First-principles data

When orthorhombic LiGaSeS in #33 is calculated with HSE06, the calculated min. direct gap is 3.70 eV, the mass per unit volume is 3.56 g cm⁻³ and the energy relative to competing phases is 0 meV/atom.